Compound & Space group & Method & Enthalpy of formation [eV per atom] \\
\hline
tetragonal AgZnPO$_{4}$ (silver zinc phosphate) & I$\bar{4}$, no. 82 & DFT-r2SCAN & -1.77 \\